crystal, space group, functional, photon energy hν at the 1 per micron onset of direct absorption [eV], theoretical blueshift of the absorption onset from the bandgap [eV], photon energy hν at the 10 per micron onset of direct absorption [eV], direct optical absorption coefficient α at λ = 589 nm [per μm], theoretical maximum power conversion efficiency of a 0.5 μm thick solar cell from direct absorption [%]
Ca₄MnF₁₀, R3̄m, r²SCAN+U shifted to the HSE06 gap, 7.35, 0.90, 8.94, 0.00, 0.0
RbSnClF₂, Cm, r²SCAN+rVV10 shifted to the HSE06 gap, 4.78, 0.30, 5.04, 0.00, 0.0
Cu2NiF9, C2, r²SCAN+U shifted to the HSE06 gap, 3.32, 0.10, 3.52, 0.00, 2.1
C₁₅H₁₇FN₂O₅, P2₁, r²SCAN+rVV10 shifted to the HSE06 gap, 3.80, 0.11, 6.17, 0.00, 0.3
C₆H₄BO₂Cl, C2/c, r²SCAN+rVV10 shifted to the HSE06 gap, 4.73, 0.22, 4.94, 0.00, 0.0
RbYCoCl₆, C2, r²SCAN+U+rVV10 shifted to the HSE06 gap, 4.69, 0.09, 5.83, 0.00, 0.0
Mg₂SnF₆, P3̄1m, r²SCAN shifted to the HSE06 gap, 5.66, 0.17, 5.81, 0.00, 0.0
NaCoBr₃, Ama2, r²SCAN+U+rVV10 shifted to the HSE06 gap, 4.16, 0.16, 4.39, 0.00, 0.0
LiMg4Ru2H13, P63/mmc, r²SCAN shifted to the HSE06 gap, 4.94, 0.41, 5.57, 0.00, 0.0
Cs₂CoO₃, Cmce, r²SCAN+U shifted to the HSE06 gap, 3.09, 0.05, 3.10, 0.00, 3.5
Rb₂(NH₃)₂C₂, C2/m, r²SCAN shifted to the HSE06 gap, 5.56, 0.35, 6.07, 0.00, 0.0
Rb₂ZnGe₂O₆, C222₁, r²SCAN shifted to the HSE06 gap, 4.90, 0.10, 5.92, 0.00, 0.0
SnNbF7, P21/m, r²SCAN+rVV10 shifted to the HSE06 gap, 4.48, 0.06, 4.54, 0.00, 0.0
NaInOS, Pmc2₁, r²SCAN shifted to the HSE06 gap, 3.24, 0.07, 3.84, 0.00, 2.6
K₃AmF₇, Cm, r²SCAN shifted to the HSE06 gap, 3.56, 0.03, 5.95, 0.00, 0.3
NaGe₂N₃, Cmc2₁, r²SCAN shifted to the HSE06 gap, 4.20, 0.19, 5.02, 0.00, 0.0
CsZnPdF₅, Imma, r²SCAN shifted to the HSE06 gap, 3.28, 0.36, 5.49, 0.00, 1.8
CsTlFeBr₄, P2₁/m, r²SCAN+U+rVV10 shifted to the HSE06 gap, 3.72, 0.23, 4.75, 0.00, 0.5
CdScIO₆, P3̄1c, r²SCAN shifted to the HSE06 gap, 4.22, 0.56, 4.98, 0.00, 0.0
Cr(OH)F, P2₁2₁2₁, r²SCAN+U shifted to the HSE06 gap, 3.83, 0.11, 3.92, 0.00, 0.2
KCdBO₃, P6₃/mmc, r²SCAN shifted to the HSE06 gap, 5.14, 1.12, 6.01, 0.00, 0.0
C₅H₅AgN₂O₂, P2₁/c, r²SCAN+rVV10 shifted to the HSE06 gap, 5.29, 0.22, 5.74, 0.00, 0.0
SiO₂, I4̄2d, r²SCAN shifted to the HSE06 gap, 9.23, 1.51, 9.57, 0.00, 0.0
Fr₃CoF₆, P1̄, r²SCAN+U shifted to the HSE06 gap, 4.24, 0.06, 5.28, 0.00, 0.0